First-principles data

PBEsol ΔSCF on r2SCAN+rVV10 geometries predicts that a Si atom (bonded to Ti of the surface) of intact adsorbed SiI4 on pristine TiN (100) facet (at a coverage of 0.86/nm²) (remark: not checked against measurements; partly dissociated, with a bond stretched by over 18%; at best metastable, as a reacted form is lower) has a XPS chemical shift of Si 2p3/2 vs. Si bonded to 4 I in SiI₄(g) (adsorbate-free surface work function added) of -6.11 eV.
HSE06 ΔSCF on r2SCAN+rVV10 geometries predicts that a Si atom (in Cl3Si; bonded to 3 Cl, and to Mg of the surface) of the adsorbed product of the step Si2Cl6 → SiCl3* + SiCl3* (SiCl3 = trichlorosilyl) on bare MgO(100) (coverage 0.71 per nm²) (remark: not checked against measurements; the product may have lower forms) has a Si 2p3/2 binding energy shift relative to Si bonded to 3 Cl and Si in gas-phase Si₂Cl₆ of -3.48 eV.